Simulation summary

[r2SCAN] Ag3IrF6 (space group P21/c): formation energy = -1.34 eV/atom
[r2SCAN] MgRhGe (space group I4/mmm): resistivity times mean free path along worst axis = 23.3 ×10⁻¹⁶ Ω m²
[r2SCAN+rVV10] TlScGeCl6 (space group P312): hole mass (in the ab plane) = 2.9 m_e, hole mass (along c) = 2.5 m_e
[HSE06] GaSb4F13 (space group I-4): theoretical band gap = 5.78 eV
[r2SCAN] Y5Rh4In (space group P4/mmm) (remark: metallic, and in good metals electrons carry most of the heat): bulk over shear modulus = 2.92, longitudinal sound speed = 4.31 km/s, transverse sound speed = 2.09 km/s, mean sound speed = 2.35 km/s, Debye temperature = 252 K, minimum lattice thermal conductivity = 0.62 W/(m K)
[r2SCAN+U+rVV10] HgMn2SnCl8 (space group P2/m): field gradient Vzz (Mn) = -1.04 ×10²¹ V/m², field gradient's asymmetry (Mn) = 0.54, quadrupole coupling size (Mn) = 8.32 MHz, highest NQR line (Mn) = 2.37 MHz, field gradient Vzz (Sn) = 2.20 ×10²¹ V/m², field gradient's asymmetry (Sn) = 0.77
[r2SCAN] FrLiSO4 (space group Pnma): electrons per atom (filled shells, S 3p) = 1.2, band centre from the valence band top (filled shells, S 3p) = -5.95 eV, electrons per atom (filled shells, O 2p) = 5.0, band centre from the valence band top (filled shells, O 2p) = -2.56 eV
[r2SCAN] Ba5Sb2O10 (space group Cmc21): distance to the next valence band = 0.00 eV
[r2SCAN] RhPd6Zn5 (space group Cmmm): resistivity times mean free path along worst axis = 24.4 ×10⁻¹⁶ Ω m²
[r2SCAN] rock-salt gallium nitride (space group Fm-3m): mean Bader basin volume (Ga) = 7.4 Å³, mean Bader basin volume (N) = 11.3 Å³
[r2SCAN] Y4SiS3 (space group Pm-3m): field gradient Vzz (Si) = 0.00 ×10²¹ V/m², field gradient Vzz (S) = 1.44 ×10²¹ V/m², field gradient's asymmetry (S) = 0.00, quadrupole coupling size (S) = 2.42 MHz, highest NQR line (S) = 1.21 MHz
[r2SCAN+rVV10] C26H24CoF2N8O10 (space group P-1): mean Bader basin volume (Co) = 9.3 Å³, mean Bader basin volume (C) = 8.4 Å³, mean Bader basin volume (O) = 16.8 Å³, mean Bader basin volume (N) = 12.8 Å³, mean Bader basin volume (H) = 4.6 Å³, mean Bader basin volume (F) = 16.5 Å³
[r2SCAN+U] Co3Ti(PO4)4 (space group Pm): electron density of states mass = 10 m_e, effective density of conduction states at 300 K = 8.5e+20 per cm³, distance to the next conduction band of its spin = 0.00 eV, hole mass = 18 m_e, hole density of states mass = 8.5 m_e, effective density of valence states at 300 K = 6.2e+20 per cm³
[r2SCAN] CrMn2Pd9 (space group P4/mmm): quadrupole coupling size (Mn) = 0.480 MHz, highest NQR line (Mn) = 0.144 MHz
[r2SCAN+rVV10] C4H16CaCl2N8O4 (space group P21/c): electrons per atom (filled shells, C 2p) = 1.6, band centre from the valence band top (filled shells, C 2p) = -5.83 eV, electrons per atom (filled shells, O 2p) = 4.8, band centre from the valence band top (filled shells, O 2p) = -2.65 eV, electrons per atom (filled shells, N 2p) = 4.2, band centre from the valence band top (filled shells, N 2p) = -4.77 eV
[r2SCAN+U] Mg30NiNbO32 (space group P4/mmm): other spins edge below the valence band top = 3.61 eV, other spins edge above the conduction band bottom = 0.74 eV
[r2SCAN+rVV10] Rb3Tm2PuS6 (space group C2/m): formation energy = -2.10 eV/atom
[HSE06] AcGeMoO6 (space group P312): sizes of the largest moments within atomic spheres (Mo) = 0.54 μB
[r2SCAN shifted to the HSE06 gap] Li5NBr2 (space group Immm): refractive index at 589 nm (along a) = 1.90, refractive index at 589 nm (along b) = 1.93, refractive index at 589 nm (along c) = 1.90
[r2SCAN] Ba2V2O7 (space group P-1): elastic constant (C11) = 87.3 GPa, elastic constant (C12) = 11.9 GPa, elastic constant (C13) = 31.3 GPa, elastic constant (C22) = 87.8 GPa, elastic constant (C23) = 31.8 GPa, elastic constant (C33) = 123 GPa
[r2SCAN+rVV10] C2H6KO6P (space group P21/c): electrons per atom (filled shells, P 3p) = 1.3, band centre from the valence band top (filled shells, P 3p) = -4.63 eV, electrons per atom (filled shells, O 2p) = 4.9, band centre from the valence band top (filled shells, O 2p) = -2.72 eV
[r2SCAN] YNi3Ga4 (space group P4/mmm): field gradient Vzz (Y) = 8.43 ×10²¹ V/m², field gradient's asymmetry (Y) = 0.00, field gradient Vzz (Ga) = -1.69 ×10²¹ V/m², field gradient's asymmetry (Ga) = 0.93, quadrupole coupling size (Ga) = 6.98 MHz, highest NQR line (Ga) = 3.96 MHz
[r2SCAN] Sc5AsSe4 (space group Immm): states at the Fermi level per eV per atom of its element (Sc 3d) = 0.95, states at the Fermi level per eV per atom of its element (As 4s) = 0.004, states at the Fermi level per eV per atom of its element (As 4p) = 0.077, states at the Fermi level per eV per atom of its element (Se 4p) = 0.065
[HSE06] TlPaGeO5 (space group C2/c): theoretical band gap = 4.14 eV